1. Ga3AsS3 [Cm]: r²SCAN + SOC σ/τ (undoped, best-conducting axis, 900 K) 0.0071 ×10¹⁸ per Ω m s, relaxation-time-normalized conductivity at 900 K (undoped, second-highest principal value) 0.0038 ×10¹⁸ per Ω m s, undoped σ/τ along the least conducting axis at 900 K 0.0014 ×10¹⁸ per Ω m s